Simulation summary

When the gas-phase abstraction Rh(EtCp)(chd) + Br → Rh(cyclo[C(CHCH3)CHCHCHCH])(chd) + HBr (chd: 1,3-cyclohexadiene) is calculated with r2SCAN-D4//ωB97X-D3(BJ) (remark: the same calculation in ωB97M-V missed its lab check on activation energies; the saddle lies below the separated products), the doublet TS enthalpy relative to isolated reactants (T = 298 K) is -62.4 kJ/mol.
We ran r2SCAN-D4//ωB97X-D3(BJ) on the gas-phase protolysis WH(CH3O)Cp2 + CH3OH → W(CH3O)2Cp2 + H2 (remark: the same calculation in ωB97M-V missed its lab check on activation energies) and found that its enthalpic barrier at 298 K from infinitely separated reactants along the singlet reaction path is 179.1 kJ/mol.
When Sn(CH3)3(OH) + H2O → Sn(CH3)2(OH)2 + CH4 (gas-phase protonolysis) is calculated with PBE0-D3(BJ)//ωB97X-D3(BJ) (remark: the same calculation in ωB97M-V missed its lab check on activation energies), the enthalpic barrier at 298 K from infinitely separated reactants along the singlet reaction path is 116.4 kJ/mol.
We ran PBE0-D3(BJ)//ωB97X-D3(BJ) on the gas-phase protolysis Pt(MeCp)(CH3)3 + PH3 → Pt(CH3)3(PH2) + MeCpH (MeCpH: 1-methylcyclopentadiene) (remark: the same calculation in ωB97M-V missed its lab check on activation energies; the saddle lies below the separated products) and found that its enthalpic barrier at 298 K from infinitely separated reactants along the singlet reaction path is 60.5 kJ/mol.
We ran r2SCAN-D4//ωB97X-D3(BJ) on the gas-phase protolysis Nb((CH3)3CN)(N(CH3)2)3 + (CH3)2NNH2 → Nb(CH3N(CH3)NH)((CH3)3CN)(N(CH3)2)2 + HN(CH3)2 (remark: the same calculation in ωB97M-V missed its lab check on activation energies) and found that its enthalpic barrier at 298 K from infinitely separated reactants along the singlet reaction path is 9.6 kJ/mol.
When the protonolysis reaction In(CH3)3 + CH3C(O)OH → In(CH3C(O)O)(CH3)2 + CH4 in the gas phase is calculated with ωB97M-V//ωB97X-D3(BJ) (remark: this method missed its lab check on activation energies), the enthalpic barrier at 298 K from infinitely separated reactants along the singlet reaction path is -29.3 kJ/mol.
When TiFI3 + HI → TiI4 + HF (gas-phase protonolysis) is calculated with ωB97M-V//ωB97X-D3(BJ) (remark: this method missed its lab check on activation energies), the enthalpic barrier at 298 K from infinitely separated reactants along the singlet reaction path is 76.4 kJ/mol.
When the gas-phase abstraction Cu(P(CH3)3)(acac) + O → Cu(P(CH2)(CH3)2)(acac) + OH (acac: acetylacetonate) is calculated with r2SCAN-D4//ωB97X-D3(BJ) (remark: the same calculation in ωB97M-V missed its lab check on activation energies; the saddle lies below the separated products), the ΔH‡ (298 K, triplet path, vs. separated reactants) is -168.4 kJ/mol.
We ran PW6B95-D3(BJ)//ωB97X-D3(BJ) on the gas-phase ligand exchange Ta((CH3)3CN)(N(CH3)2)3 + Al(CH3)3 → Ta((CH3)3CN)(N(CH3)2)2(CH3) + Al(N(CH3)2)(CH3)2 (remark: not checked against measurements; the saddle lies below the separated products) and found that its enthalpic barrier at 298 K from infinitely separated reactants along the singlet reaction path is -38.6 kJ/mol.
When the gas-phase protolysis HfCl2F2 + HF → HfClF3 + HCl is calculated with CCSD(T)//ωB97X-D3(BJ) (remark: the same calculation in ωB97M-V missed its lab check on activation energies; its basis overbinds saddles with such heavy atoms, so the barrier is probably too low), the enthalpic barrier at 298 K from infinitely separated reactants along the singlet reaction path is -7.5 kJ/mol.
We ran r2SCAN-D4//ωB97X-D3(BJ) on gas-phase ligand exchange between MoI4 and Zn(C2H5)2 to form Mo(C2H5)I3 and Zn(C2H5)I (remark: not checked against measurements) and found that its ΔH‡ (298 K, triplet path, vs. separated reactants) is -6.1 kJ/mol.
We ran r2SCAN-D4//ωB97X-D3(BJ) on the gas-phase addition W((CH3)3CN)2(N(CH3)2)2 + H2O → W((CH3)3CNH)((CH3)3CN)(N(CH3)2)2(OH) (remark: not checked against measurements) and found that its enthalpic barrier at 298 K from infinitely separated reactants along the singlet reaction path is 18.7 kJ/mol.
We ran r2SCAN-D4//ωB97X-D3(BJ) on Ga(C2H5)I2 + HI → GaI3 + C2H6 (gas-phase protonolysis) (remark: the same calculation in ωB97M-V missed its lab check on activation energies) and found that its enthalpic barrier at 298 K from infinitely separated reactants along the singlet reaction path is 29.0 kJ/mol.
We ran PBE0-D3(BJ)//ωB97X-D3(BJ) on gas-phase ligand exchange between TaBr5 and GeH4 to form TaHBr4 and GeH3Br (remark: not checked against measurements) and found that its enthalpic barrier at 298 K from infinitely separated reactants along the singlet reaction path is 72.7 kJ/mol.
We ran PBE0-D3(BJ)//ωB97X-D3(BJ) on gas-phase ligand exchange between TiF4 and BBr3 to form TiBrF3 and BBr2F (remark: not checked against measurements) and found that its enthalpic barrier at 298 K from infinitely separated reactants along the singlet reaction path is 19.9 kJ/mol.
We ran r2SCAN-D4//ωB97X-D3(BJ) on the gas-phase protolysis Ni(CH2CHCH2)Cp + CH3CH(CH3)OH → Ni(CH3CH(CH3)O)Cp + CH3CHCH2 (remark: the same calculation in ωB97M-V missed its lab check on activation energies) and found that its ΔH‡ (298 K, triplet path, vs. separated reactants) is 72.0 kJ/mol.
When Mo(CH3O)Cl4 + CH3OH → Mo(CH3O)2Cl3 + HCl (gas-phase protonolysis) is calculated with r2SCAN-D4//ωB97X-D3(BJ) (remark: the same calculation in ωB97M-V missed its lab check on activation energies; the saddle lies below the separated products), the doublet TS enthalpy relative to isolated reactants (T = 298 K) is -29.2 kJ/mol.
We ran CCSD(T)//ωB97X-D3(BJ) on GeCl3I + HI → GeCl2I2 + HCl (gas-phase protonolysis) (remark: the same calculation in ωB97M-V missed its lab check on activation energies; its basis overbinds saddles with such heavy atoms, so the barrier is probably too low) and found that its enthalpic barrier at 298 K from infinitely separated reactants along the singlet reaction path is 141.9 kJ/mol.
When the gas-phase protolysis RhCl3 + (CH3)3CNH2 → Rh((CH3)3CNH)Cl2 + HCl is calculated with ωB97M-V//ωB97X-D3(BJ) (remark: this method missed its lab check on activation energies; a ground state's spin is unsure), the ΔH‡ (298 K, triplet path, vs. separated reactants) is -3.6 kJ/mol.
When the gas-phase protolysis MnCp2 + HBr → MnCpBr + CpH is calculated with r2SCAN-D4//ωB97X-D3(BJ) (remark: the same calculation in ωB97M-V missed its lab check on activation energies; a ground state's spin is unsure), the activation enthalpy at 298 K (from separated reactants, sextet path) is -5.3 kJ/mol.
We ran PBE0-D3(BJ)//ωB97X-D3(BJ) on the gas-phase abstraction by O from Rh(N,N'-dimethylacetamidinate)(CO)2, giving Rh(CH3NC(CH2)NCH3)(CO)2 + OH (Me-amd: N,N'-dimethylacetamidinate) (remark: the same calculation in ωB97M-V missed its lab check on activation energies; the saddle lies below the separated products) and found that its ΔH‡ (298 K, triplet path, vs. separated reactants) is -35.7 kJ/mol.
When the gas-phase ligand exchange Al(CH3)2Cl + Si(CH3)3(N(CH3)2) → Al(N(CH3)2)(CH3)Cl + Si(CH3)4 is calculated with r2SCAN-D4//ωB97X-D3(BJ) (remark: not checked against measurements), the enthalpic barrier at 298 K from infinitely separated reactants along the singlet reaction path is 48.8 kJ/mol.
We ran CCSD(T)//ωB97X-D3(BJ) on gas-phase ligand exchange between Al(CH3)2Cl and SnCl4 to form Al(CH3)Cl2 and Sn(CH3)Cl3 (remark: not checked against measurements; its basis overbinds saddles with such heavy atoms, so the barrier is probably too low) and found that its enthalpic barrier at 298 K from infinitely separated reactants along the singlet reaction path is 0.3 kJ/mol.
When the gas-phase ligand exchange PtCl2(CO)2 + Ga(CH3)3 → Pt(CH3)Cl(CO)2 + Ga(CH3)2Cl is calculated with r2SCAN-D4//ωB97X-D3(BJ) (remark: not checked against measurements), the enthalpic barrier at 298 K from infinitely separated reactants along the singlet reaction path is 24.0 kJ/mol.
When the gas-phase reaction MoCp2 + SiH3NHSiH3 → MoH(N(SiH3)2)Cp2 (second reactant: a molecular model of an imide bridge; surface modeled: silicon nitride) is calculated with PBE0-D3(BJ)//ωB97X-D3(BJ) (remark: not checked against measurements), the enthalpic barrier at 298 K from infinitely separated reactants along the singlet reaction path is 37.2 kJ/mol.
When the gas-phase protolysis Ti(OH)3F + H2O → Ti(OH)4 + HF is calculated with r2SCAN-D4//ωB97X-D3(BJ) (remark: the same calculation in ωB97M-V missed its lab check on activation energies; the saddle lies below the separated products), the enthalpic barrier at 298 K from infinitely separated reactants along the singlet reaction path is 19.1 kJ/mol.
We ran r2SCAN-D4//ωB97X-D3(BJ) on the gas-phase oxidative addition of HI to IrH(CO)3 to form IrH2I(CO)3 (remark: the same calculation in ωB97M-V missed its lab check on activation energies) and found that its enthalpic barrier at 298 K from infinitely separated reactants along the singlet reaction path is -42.2 kJ/mol.
When the silylation channel of the gas-phase Rh(CH2CHCH2)3 + Si2Cl6 reaction leading to Rh(CH2CHCH2)2(SiCl3) + SiCl3CH2CHCH2 is calculated with PBE0-D3(BJ)//ωB97X-D3(BJ) (remark: not checked against measurements; part of the path wasn't followed, so the barrier may be higher), the enthalpic barrier at 298 K from infinitely separated reactants along the singlet reaction path is 117.6 kJ/mol.
When the gas-phase reaction MoCp2 + SiF(OH)(OSiH3)2 → MoH(OSiF(OSiH3)2)Cp2 (second reactant: a molecular model of a silanol beside a fluoride; surface modeled: silica) is calculated with r2SCAN-D4//ωB97X-D3(BJ) (remark: not checked against measurements), the enthalpic barrier at 298 K from infinitely separated reactants along the singlet reaction path is 3.2 kJ/mol.
We ran r2SCAN-D4//ωB97X-D3(BJ) on the gas-phase ligand exchange InF3 + SiH(CH3)3 → InHF2 + SiF(CH3)3 (remark: not checked against measurements) and found that its enthalpic barrier at 298 K from infinitely separated reactants along the singlet reaction path is -35.7 kJ/mol.
We ran r2SCAN-D4//ωB97X-D3(BJ) on SiCl2(OH)2 + H2O → SiCl(OH)3 + HCl (gas-phase protonolysis) (remark: the same calculation in ωB97M-V missed its lab check on activation energies; part of the path wasn't followed, so the barrier may be higher) and found that its enthalpic barrier at 298 K from infinitely separated reactants along the singlet reaction path is 42.7 kJ/mol.
When the silylation channel of the gas-phase Ti(CH3)Cl3 + Si2Cl6 reaction leading to Ti(SiCl3)(CH3)Cl2 + SiCl4 is calculated with PW6B95-D3(BJ)//ωB97X-D3(BJ) (remark: not checked against measurements), the enthalpic barrier at 298 K from infinitely separated reactants along the singlet reaction path is 183.8 kJ/mol.